rev-vdW-DF2 run on HfZrPtS6 (space group P3m1) finished: calculated band gap = 0.50 eV
MN12-SX run on ordered Ta0.5Nb0.5I3Br (space group C2), +0.75% [010] uniaxial strain finished: calculated band gap = 1.13 eV
SOGGA run on Y2TaCo2 (space group Immm), +3% biaxial strain in the (001) plane finished: calculated band gap = 0.00 eV
GW (G₀W₀@r²SCAN) run on C18H14O2S2 (space group P-1) finished: calculated band gap = 2.29 eV
DFT (PBEsol) run on InMg4Pd3 (space group P4/mmm), -2.4% [001] uniaxial strain finished: calculated band gap = 0.00 eV
hybrid DFT (HSE06) run on CoS5Sb3Se3 (space group Cm) finished: calculated band gap = 0.00 eV
hybrid DFT (HSE06) run on Mn3Si2Te6 (space group P-31c), pressure: 3 GPa (remark: not the ground state) finished: calculated band gap = 0.00 eV
SOGGA11-X run on BSb (space group P4_2/mnm), shear strain of +3.6% between the [110] and [001] directions finished: calculated band gap = 2.72 eV